Simulation summary

crystal  symmetry  theory  shear modulus [GPa]  Young's modulus E [GPa]
VPd₁₅Sn₄ intermetallic  #123  DFT-r2SCAN  65  172
Rh₂Zn₅ intermetallic  #166  DFT-r2SCAN  53  139
Ba2TaO4  I4/mmm  DFT-r2SCAN  57  149
MAX-phase Mo₂GaC  -  DFT-PBEsol  106  272
lead gallium oxide (Pb₃Ga₄O₁₂)  #2  DFT-r2SCAN  33  92
Tb5GeSi2  I4/mcm  DFT-r2SCAN  33.7  87
zirconium vanadium phosphide (ZrV₆P₄)  #187  DFT-r2SCAN  90  232
Be₄SbO₇  #216  DFT-r2SCAN  95  244
LaRuSi  P4/nmm  DFT-r2SCAN  41  103
MnOs intermetallic  #221  DFT-r2SCAN  141  359
Ni₅SiO₄(BO₃)₂  #62  r2SCAN+U  92  239
NaSr₂ intermetallic  #129  DFT-r2SCAN  7  17
Mg2BN2Br  C2/c  DFT-r2SCAN  31  82
indium arsenate (InAsO₄)  #88  DFT-r2SCAN  58  154
Y₅Ni₂Bi intermetallic  #140  DFT-r2SCAN  22  60
Ag2HgSnTe2S2  C2  r2SCAN+rVV10  13  35
NaPd3H2  P4/mmm  DFT-r2SCAN  39  105
Ni3Rh13  Amm2  DFT-r2SCAN  137  350
Fe₅Ni₂ intermetallic  #166  DFT-r2SCAN  60  161
rubidium manganese vanadium oxide (RbMnVO₄)  #173  r2SCAN+rVV10  12  33
HfTa3C2  P-3m1  DFT-r2SCAN  140  349
Sm₂CoGa₈ intermetallic  #123  DFT-r2SCAN  54  134
Ba₄SbAsO  #107  r2SCAN+rVV10  21  52
Fe3GaGe2  P6/mmm  DFT-r2SCAN  78  194